rev-vdW-DF2 predicts that a 5-layer stack of BN in Ab Ca Ab Bc Ca stacking (sites lettered from the bottom, anions in capitals) (remark: not checked against measurements) has an in-plane lattice parameter a constrained to the monolayer value of 2.509 Å, an interlayer binding energy per unit area per interface of 21.32 meV/Å^2, an electrostatic potential difference (vacuum above minus vacuum below) of 283.0 mV and a 2D polarization P_z (+z upward, normal to the layers) of 2.506 pC/m.
LDA gives a 4-layer stack of WSe2 in AbA CaC AbA BcB stacking (sites lettered from the bottom, anions in capitals) (remark: not checked against measurements) an in-plane lattice parameter a constrained to the monolayer value of 3.252 Å, an electrostatic potential difference (vacuum above minus vacuum below) of -65.5 mV and a 2D polarization P_z (+z upward, normal to the layers) of -0.580 pC/m.